DFT results

HF-treated amorphous Al$_2$O$_3$ (bare before treatment, 9.9 HF/nm² adsorbed), removal of one surface atom as H2O(g), 1.11 nm² cell
functional: rev-vdW-DF2//r2SCAN+rVV10
remark: not checked against measurements; a rebuilt layer, which a real surface needn't reach; an upper bound; one patch of a glass that a learned potential made; the slab may be too thin
removal energy at the easiest site found, with any ligands taken from the surface: 0.85 eV

amorphous HfAl2O5, reaction Hf-O + HF → Hf-F + H-O of one molecule with one Hf-O bond, at one 2.07 Å bond picked for a low product, with the attacked Hf bonded to 7 O, and the leaving O to 2 Al and 1 Hf at angles of 103° and 104° to the bond
functional: r2SCAN+rVV10
remark: a learned potential made the glass; the molecule splits at another bond first; the attacked bond doesn't fully break
theoretical product-state energy gap of the cell at the Gamma point: 4.49 eV